Calculated properties

AM05 predicts that ScPtPd2 (P4/mmm) (at 10 GPa) has an average volume per atom of 15 Å3/atom. DFT (r2SCAN) gives Ag2LaYSe4 (P2/m) an average of the 6 shortest interatomic distances from the Ag site of 2.931 angstrom. MACE-MPA-0 (machine-learned potential) predicts that V6Nb (R-3) (at the lattice parameters of Ta6Nb) (remark: without LO-TO splitting) has a top zone-centre optical mode of 114 cm^-1. MS2 predicts that Pt2Al3 (I4/mmm) (on the lattice of Ru2Al3) has a computed band gap of 0.0 eV. MACE-MPA-0 (machine-learned potential) predicts that ScY2AlN4 (I-4) has a bulk modulus K of 120 GPa. HSE06+D3(BJ) gives As4Se3Te3 (Cm) a computed lowest direct band-gap energy E_dir of 0.756 eV. hybrid DFT (HSE06) gives RuRhPtAl3 (Amm2) (+1.5% biaxial strain in the (001) plane) a N(E) within ~0.2 eV of EF of 0.158 states/eV per atom, a ΔE vs. the undeformed cell of 7.250 meV/atom and a mean in-plane stress σ∥ (positive = tensile) of 5.623 GPa. hybrid DFT (HSE06) gives YGaH6 (R-3m) an average volume per atom of 9 Å3/atom. DFT (PBEsol) gives CaPdCuGa (R3m) (remark: without LO-TO splitting) a top zone-centre optical mode of 229 cm^-1. PET-OMat-S (machine-learned potential) gives La2Au (P-3m1) a lowest optical phonon frequency at Γ (imaginary shown as negative) of 59.13 cm^-1. WC gives In3N2As (P3m1) a N(E) within ~0.2 eV of EF of 0.156 states/eV per atom. HSEsol+SOC predicts that SbGaO3 (Pcca) has a computed band gap of 2.6 eV. SevenNet-0 (machine-learned potential) predicts that CsAuZnTe2 (Cmme) has a GH of 5.49 GPa, a Young's modulus (Voigt–Reuss–Hill average) of 14.65 GPa, a Voigt-Reuss-Hill Poisson ratio ν_VRH of 0.334, a longitudinal wave velocity of the polycrystalline aggregate of 1.949 km s⁻¹, a transverse sound velocity vt of the polycrystalline aggregate of 0.972 km s⁻¹ and a Debye temperature from elastic constants of 97.29 K. PET-OMAD-S (machine-learned potential) predicts that LaCu3B (Pm-3m) has a heat of formation of 0.1 eV atom⁻¹. DFT-LDA predicts that AsSeCl (C2/m) (at 2 GPa) has a lowest optical phonon frequency at Γ (imaginary shown as negative) of 73.89 cm^-1. hybrid DFT (HSE06) predicts that Ag3SO4F (P-43m) (at the lattice parameters of Ag3SeO4F) has a computed lowest direct band-gap energy E_dir of 3.750 eV.